{"formula": "amorphous Al2O3 with 7.2 OH per nm²", "case": "reaction O-H* + GaCl3 → O-GaCl2* + HCl, 1.11 nm² cell, gas at 10 Pa", "xc": "transition-state theory on r²SCAN+rVV10", "remark": "this method missed its lab check on sticking probabilities; includes a surface proton's move; one patch of a glass that a learned potential made; other bonds change too; the saddle covers only part of the step; the slab has a lower form", "log k (base 10, k in s⁻¹) for the surface reaction from the adsorbed state at 250 °C": 0.3}
{"formula": "bare (0001) face of ruthenium", "case": "reaction 2 SiC4H11O3* → SiC4H12O3* + C4H9 + SiHO3* at a full inhibitor layer of butyltrihydroxysilane (bound by Si(nBu)(OH)3 → SiC4H11O3* + ½ H2; 5.1 per nm²), slab cell with a surface area of 1.57 nm²", "xc": "r²SCAN+rVV10", "Bader charge on the reacting Ru atom in the transition state [e]": 0.10, "Bader charge on the reacting Si atom in the transition state [e]": 2.88, "Bader charge on the reacting C atom in the transition state [e]": -0.15}
{"formula": "Cu2O(100) with a bridging OH density of 5.6 nm⁻², as a model of the native oxide on Cu", "case": "reaction O-[C6H11]* + Ru(EtCp)2 → O-Ru(EtCp)* + [C6H11]EtCp (Ru(EtCp)2 = bis(ethylcyclopentadienyl)ruthenium) at a full inhibitor layer of 3-hexyne (bound by hexyne + H* → C6H11*; 2.8 per nm²), supercell area 1.43 nm², p_gas = 10 Pa", "xc": "transition-state theory on rev-vdW-DF2//r²SCAN+rVV10", "remark": "not checked against measurements; from a constrained structure, not a true saddle; the final products' energy is unknown; with estimated vibrations", "log10 of the net rate per site in s⁻¹ at 150 °C, ignoring competing reactions": -53.2, "log10 of the net rate per site in s⁻¹ at 250 °C, ignoring competing reactions": -43.1, "log10 of the net rate per site in s⁻¹ at 350 °C, ignoring competing reactions": -36.2}
{"formula": "a-HfO2 with an OH site density of 6.7 sites/nm²", "case": "reaction O-H* + Hf(NMe2)4 → O-Hf(NMe2)3* + HNMe2 (Hf(NMe2)4 = tetrakis(dimethylamido)hafnium) at a full inhibitor layer of pinacolborane (bound by HBpin + H* → BC6H12O2* + H2; 3.3 per nm²), less one molecule per cell,, slab cell with a surface area of 1.19 nm²", "xc": "ωB97M-V//r²SCAN+rVV10", "remark": "not checked against measurements; a surface atom is drawn up, over an unknown barrier; one patch of a glass that a learned potential made", "energy of the adsorbed products relative to the separated reactants [eV]": 0.88}